Computed values

LaZr in Pbcm by r2SCAN meta-GGA => La 5d projected DOS at the Fermi level (states/eV per La atom) 0.95, La 4f projected DOS at the Fermi level (states/eV per La atom) 0.13, Zr 4d projected DOS at the Fermi level (states/eV per Zr atom) 1.02
In5Mg4Zn2 in No. 10 by r2SCAN meta-GGA => theoretical electronic band gap 0.0 eV
AlCuRh2 in No. 225 by r2SCAN meta-GGA => CIE L* 79, a* (CIELAB colour) 0.00, CIE b* 2, CIELAB chroma C* 2
AlCa11P9 in No. 45 by r2SCAN shifted to the HSE06 gap => n(0) 2.85, ε∞ 8.14, index of refraction at 589 nm 3.29, birefringence in the long-wavelength limit 0.070, double refraction for 589 nm light 0.082, threshold energy for direct absorption of 1 per micrometer 2.45 eV